First-principles data

| compound | space group | system | theory | remark | surface energy σ [J/m²] | expt. |
|---|---|---|---|---|---|---|
| Te8Se | C2 | (111) surface | r²SCAN | - | 0.09 | - |
| Mo4Nb3(21-37) | R-3m | - | r²SCAN | - | 3.02 | - |
| chalcopyrite-type BeP2Si(101) | - | - | r²SCAN | - | 1.29 | - |
| AsBaCsSe4(110) | Pnma | - | r2SCAN+rVV10 | - | 0.30 | - |
| Cl6In3K(100) | Pmc21 | - | r2SCAN+rVV10 | - | 0.06 | - |
| AgP3Si2(310) | Cmc21 | - | r²SCAN | may be polar | 0.56 | - |
| CsTaS3 | P63/mmc | (20-21) surface | r2SCAN+rVV10 | perhaps lowered by a distortion | 0.26 | - |
| Al2SiO5 | I41/amd | (001) surface | r²SCAN | may be polar | 3.85 | - |
| ordered Cd0.5Zn0.5As2(311) | F222 | - | r2SCAN+rVV10 | - | 0.67 | - |
| β-O3S(101) | - | - | r2SCAN+rVV10 | - | 0.13 | - |
| KIO3 | R3c | (11-26) surface | r²SCAN | - | 0.33 | - |
| SSe5(101) | C2/c | - | r2SCAN+rVV10 | - | 0.20 | - |
| AsGaSi4(10-10) | P63mc | - | r2SCAN+rVV10 | - | 1.46 | - |
| CoLiO2(001) | Pnma | treated as non-magnetic | r²SCAN | - | 1.89 | - |
| O6Si2Zr(100) | C2/c | - | r²SCAN | - | 1.04 | - |
| Ag3P6Si3Sn2(110) | I-43m | - | r²SCAN | - | 0.99 | - |
| HgMgS4Zn2(103) | I-42m | - | r²SCAN | - | 0.61 | - |
| B2NiW(001) | C2/m | treated as non-magnetic | r²SCAN | - | 2.62 | - |
| ordered Hf0.5Ti0.5O2(100) | I41/amd | - | r²SCAN | - | 0.86 | - |
| Cr3Ga(331) | Fm-3m | - | r²SCAN | - | 2.11 | - |
| Zn2TeS | Pna21 | (120) surface | r²SCAN | - | 0.35 | - |
| Cd2NaS4Y(0001) | P-3m1 | - | r²SCAN | - | 0.50 | - |
| PbS2 | C2/c | (20-3) surface | r2SCAN+rVV10 | - | 0.41 | - |
| Co2HfSb2Zr(112) | P-4m2 | treated as non-magnetic | r²SCAN | - | 1.90 | - |
| AsBiPbS(10-17) | R3m | - | r2SCAN+rVV10 | - | 0.51 | - |
| Cu3Au2 | I4/mmm | (105) surface | r2SCAN+rVV10 | - | 1.61 | Cu0.6Au0.4 (alloy): mean surface energy = 0.93 J/m² (1123 K) |
| Cs2SiTe3(010) | C2/m | - | r2SCAN+rVV10 | - | 0.20 | - |
| AlSb | P42/mnm | (001) surface | r2SCAN+rVV10 | - | 0.64 | - |
| BeTe(11-21) | P63mc | - | r2SCAN+rVV10 | may be polar | 0.68 | - |
| AsGaGe2Ni4Zr4(102) | I-42m | treated as non-magnetic | r²SCAN | - | 2.17 | - |
| AuHg2(310) | I4/mcm | - | r²SCAN | - | 0.38 | - |
| Nb2Ni(110) | P42/mnm | - | r²SCAN | - | 2.55 | - |